First-principles data

Task: estimate the r²SCAN+rVV10 result for one Re atom on free-standing monolayer 1H-MoS2 with Nb in place of one Mo (where it lands).
Answer: electrons lost by Re according to Bader charge analysis 0.70 e, Hirshfeld magnetic moment of Re 2.67 μB, total spin moment of the cell 4 μB, minimum Re–S separation 2.26 Å and minimum Re–Nb separation 2.85 Å

Q: What does RPBE give for the clean RuAl(110) surface with an adsorbed Fe_5 cluster (lowest form found, unreacted with the surface) (remark: the same calculation in r2SCAN+rVV10 missed its lab check; its magnetic state differs between methods)?
A: The binding energy per atom relative to isolated adatoms (positive = bound) is 0.20 eV, the single-atom removal energy, referenced to an isolated adatom on the surface is 0.39 eV, the energy per atom relative to the bulk metal is 0.50 eV, the cluster binding energy per atom with respect to atoms in vacuum (> 0 if bound) is 3.77 eV and the energy to split into supported clusters of 3 and 2 atoms is 0.68 eV.

Q: What does LAK on r²SCAN geometries give for an O atom (bonded to 1 Ga and 2 Zn; 3.93 Å from the defect) at interstitial H (charge +1; as a hydroxyl; nearest metals Zn at 2.4 Å, Zn at 2.5 Å, Zn at 2.6 Å, Zn at 2.6 Å and Ga at 2.8 Å) in amorphous Ga-Zn oxide (Ga:Zn = 1:5) (remark: such values missed their lab check; a learned potential made the glass)?
A: The C_Q(¹⁷O) is -3.72 MHz.

Task: estimate the transition-state theory on RPBE//r²SCAN+rVV10 result for the reaction CH3* + H* → CH4(g) (recombinative desorption) at an adatom and the nearest rest atom (Ge-CH3 and Sn-H) on otherwise clean Ge(111)-2×2 with adatoms (1.66 nm² cell) (remark: r2SCAN+rVV10 missed its lab check on barriers).
Answer: log10 of the rate constant in s⁻¹ at 300 °C -4.5, log10 of the rate constant in s⁻¹ at 400 °C -1.9 and log10 of the rate constant in s⁻¹ at 500 °C 0.1

Q: What does r²SCAN on HSE06 geometries give for the indium–copper complex (In_{Hf}–Cu_{i}) in monoclinic HfO2 (charge -1, spin 1/2, about C1 symmetry, nucleus: O with 4 Hf at 2.12 to 2.30 Å, 2.89 Å from the atom with the most spin) (remark: this charge is never the stable one)?
A: The eQV_zz/h at the ¹⁷O nucleus is -0.47 MHz and the net unpaired spin inside the atomic Voronoi polyhedron is 0.063 electrons.

Q: What does HSE06 on r²SCAN geometries give for crystalline Si3Ge (P-4m2) with 7.5×10²⁰ cm⁻³ of Se impurities at 6.25% Ge-site occupancy (ordered alloy, periodic array of neutral dopants, at the undoped r2SCAN lattice, no spin-orbit coupling) (remark: not checked against measurements; its carriers are neither clearly free nor bound)?
A: The separation above the conduction band edge of the valley at 0.33 of the way from Γ to Z, undoped host is 0.179 eV.

Q: What does r²SCAN+rVV10 give for polar orthorhombic (Pca21) ZrO2 with Sr on 6.25% of the cation sites and compensating vacancies on 3.12% of the O sites (clamped to the polar phase's (001) plane at +2% biaxial strain, in its own lowest orientation, one quasi-random Zr30Sr2O62 cell)?
A: The mean Bader net atomic charge on strontium is 1.60 e, the mean Bader net atomic charge on zirconium is 2.68 e and the mean Bader net atomic charge on oxygen is -1.35 e.

Q: What does DFT-r2SCAN give for an O atom (bonded to 2 Ga and 1 Zn; 2.95 Å from the defect) at an O vacancy holding one H (charge -1; as H on metal; the missing O was bonded to 1 In, 1 Ga and 1 Zn; nearest metals Ga at 1.7 Å, In at 2.2 Å, Zn at 2.4 Å, Zn at 3.1 Å and Zn at 3.2 Å) in amorphous In-Ga-Zn-O (In:Ga:Zn = 1:1:2) (remark: such values missed their lab check; a learned potential made the glass; it may ionize in a larger cell; metals trap two of the electrons, and in HSE06 such forms are almost never as stable as charge +1)?
A: The C_Q(¹⁷O) is 4.44 MHz and the quadrupolar asymmetry is 0.38.